Calculated properties

amorphous GeSe2, reaction Ge-Se + H2S → Ge-SH + H-Se of one molecule with one Ge-Se bond, at one 2.44 Å bond picked for a low transition state, with the attacked Ge bonded to 2 Se, and the leaving Se to 2 Ge at an angle of 94° to the bond, at the transition state by r²SCAN+rVV10 (remark: a learned potential made the glass; the attacked bond doesn't fully break) -> imag. freq. (rest of host fixed) 393 1/cm, distance between the attacked Ge and the leaving Se 2.62 angstrom, Ge···S separation of the attacked centre and the guest molecule's S 2.42 angstrom, distance between the attacking molecule's sulfur and the transferring hydrogen 1.86 angstrom, d(Se_leaving–H_transferred) 1.61 angstrom
amorphous SiO2 with 4.1 OH/nm², band of the bend of OH bonded to Si (mixed with the motion of the slab's own bonds; the higher in wavenumber of 2 such; one mode per cell) at the reacting site before the step O-H* + SiCl4 → O-SiCl3* + HCl, in-plane cell area of 1.5 nm² by r²SCAN+rVV10 (remark: one small patch, and a learned potential made the glass; less sure, as it couples to atoms that were held) -> contribution of the assigned motion to the band 66 %
oxidative addition PtCl2(CO)2(g) + SiHCl3(g) → PtH(SiCl3)Cl2(CO)2(g) by ωB97X-D3(BJ) -> Pt Hirshfeld charge (first reactant) 0.33 e, r(Si-H) for the reacting bond of reactant 2 1.47 angstrom, Mayer bond index for the Si-H bond that reacts in the second reactant 0.94, charge on the silicon centre in the second reactant by Hirshfeld partitioning 0.35 e
c-In2O3, nitrogen–hydrogen complex (N_O–H_i), net magnetization 0 μB (q = +2), 1 μB (q = +1), metastable geometry for q = +2 by DD-r²SCAN (remark: one charge is never the lowest (negative U)) -> ΔQ (+2/+1) 5.63 amu^½ Å, largest shift in atomic position between the relaxed +2 and +1 charge states 0.86 angstrom
Ge [Fd-3m], periodically ordered alloy containing 1 S_Ge per 16 Ge lattice sites, neutral Ge15S supercell, space group F-43m, (111)[11-2] shear, all other stress components relaxed by r2SCAN -> strain energy at 1.4% shear strain 0.4 meV atom⁻¹, strain energy at 3.5% shear strain 2.5 meV atom⁻¹, strain energy at 7% shear strain 9.4 meV atom⁻¹, strain energy at 10.5% shear strain 19.7 meV atom⁻¹, strain energy at 14% shear strain 32.8 meV atom⁻¹, strain energy at 17.5% shear strain 48.6 meV atom⁻¹
Si adatom on the ferromagnetic Ni(100) surface, Si coverage 1.8 atoms/nm², lowest-energy site by rev-vdW-DF2 -> maximal displacement magnitude among host atoms 0.08 angstrom, energy cost of distorting the host lattice 0.07 eV
reaction Mo(N(CH3)2)4* → Mo(N(CH3)2)3* + N(CH3)2* on Si-terminated tetragonal MoSi2(112) by harmonic transition-state theory on RPBE//rev-vdW-DF2 (remark: the barrier may be far too high, as the path may not begin at the reactant's lowest pose; no saddle, as the path falls straight to the products; further bonds break past the saddle) -> lg(k_fwd/s⁻¹) at 200 °C 8.3, lg(k_fwd/s⁻¹) at 300 °C 9.1, lg(k_fwd/s⁻¹) at 400 °C 9.6, log10 kb (s⁻¹ per site, unit coverages) at 300 °C -16.8, log₁₀ of the surface reaction probability per collision from the gas phase at 300 °C -12.9
antimony cluster (n = 3) on a bare MgO(100) substrate, most stable structure located, not reacted with the substrate by rev-vdW-DF2 (remark: the same calculation in r2SCAN+rVV10 missed its lab check; the flat form isn't level) -> island binding energy per atom with respect to well-separated adatoms (> 0 if bound) 1.53 eV, energy to remove one atom from the cluster as an isolated adatom 2.13 eV, cluster binding energy per atom with respect to atoms in vacuum (> 0 if bound) 2.23 eV
amorphous In-Ga-Zn-O (In:Ga:Zn = 2:3:1), Zn atom (neighbours O at 1.87, 1.93 and 1.99 Å; nearest metal Ga at 3.06 Å; 2.1 Å from the defect) at an O vacancy with one H 3.0 Å away (charge 0; as H on metal; the missing O was bonded to 2 Ga and 1 Zn; the metals nearest to the vacant site are Zn at 2.1 Å, In at 2.1 Å, In at 2.5 Å, Ga at 3.2 Å and Ga at 3.6 Å) by HSE06 on r²SCAN geometries (remark: a learned potential made the glass; this form is never the stable one in HSE06) -> s-orbital spin population in the atom's PAW sphere 0.006 electrons, spin-up minus spin-down p occupancy of the atom's PAW sphere 0.012 electrons, l = 2 spin population in the atom's PAW augmentation sphere 0.010 electrons
SrF2 [Fm-3m], cleavage on the (110) plane, fluorite-type structure, cut between atomic planes 2.05 Å apart, with Sr and F outermost on both sides by r2SCAN -> tensile stress across the cleavage plane when rigidly opened by 0.15 Å 5.91 GPa, tensile stress across the cleavage plane when rigidly opened by 0.3 Å 8.82 GPa, tensile stress across the cleavage plane when rigidly opened by 0.45 Å 9.95 GPa, tensile stress across the cleavage plane when rigidly opened by 0.52 Å 10.0 GPa, tensile stress across the cleavage plane when rigidly opened by 0.6 Å 9.92 GPa, tensile stress across the cleavage plane when rigidly opened by 0.8 Å 9.02 GPa
Ni2Al3 [P-3m1], Pt migration by the vacancy mechanism, on Ni's site, paired with a vacancy of Ni by PBEsol on r²SCAN geometries (remark: not checked against measurements; activation energies built on it missed their lab check) -> activation energy for migration within the (001) plane 2.64 eV, upper bound on the barrier to 3D long-range migration, Em 2.94 eV, highest saddle-point energy for solute jumps, relative to the most stable solute–vacancy pair 2.64 eV
CuI(ads) → Cu(ads) + I(ads) on Al-terminated θ-CuAl2(001) with a preadsorbed Cu coverage of 21.9 nm⁻², in-plane cell area 1.46 nm² by rev-vdW-DF2 (remark: this method missed its lab check on clean surfaces' barriers; the surface itself rearranges; the layer rearranges into a lower form than its reference; the layer has a lower arrangement that the search missed; the barrier may be far too high, as the path may not begin at the reactant's lowest pose; counts from the reactant's rearranged layer; the top may be too high, as its layer is in a higher form than the reactant's; the layer is metastable; the products may have a lower form, or attract; the top lies below the separated reactants or products) -> transition-state energy relative to the separately adsorbed products -0.30 eV
o-HfO2 [Pca21], scandium–vacancy complex (ScHf–VO), charge +2, spin 1/2, on the O site with 3 Hf at a mean 2.10 Å, about C1 symmetry, nucleus: Hf with 7 O at 2.09 to 2.20 Å, 2.15 Å from the atom with the most spin by DD-PBE0 on HSE06 geometries (remark: the electron may be partly the host's own) -> integrated spin magnetization in the atom's Voronoi volume -0.011 electrons
theta-Al2O3 [C2/m], tin diffusing interstitially, path: the lowest for long-range travel along one line, charge 0 by PBEsol (remark: a rival form or path lies close; not checked against measurements) -> activation volume for migration (positive when the barrier increases with pressure) 2.3 Å3, slope of migration energy vs. tensile biaxial strain in the (001) plane -12 meV/%, strain coefficient of the migration energy under uniaxial tension along [100] -25 meV/%
amorphous Si3N4 with 4.3 NH2 and 4.3 NH per nm², reaction N-H* + InMe3 → N-InMe2* + CH4 (first ligand exchange), in-plane supercell area of 1.16 nm² by RPBE//r²SCAN+rVV10 (remark: not checked against measurements; its edge-sharing tetrahedra may be unusually reactive; one patch of a glass that a learned potential made) -> E_rxn (non-interacting reactants to non-interacting products) -0.77 eV, reaction energy from isolated reactants to adsorbed products (before desorption) -0.65 eV, ΔE_des (gaseous product) -0.12 eV
initially bare Rh(100), after adsorbing 27.9 F per nm², 1.15 nm² cell by RPBE//r²SCAN+rVV10 (remark: a rebuilt layer, which a real surface needn't reach; its electronic state is in doubt; r2SCAN+rVV10 missed its lab check on level shifts; r2SCAN+rVV10's magnetism here may be an artefact) -> work function 6.44 eV, shift in work function (ΔΦ) caused by the surface modification 1.52 eV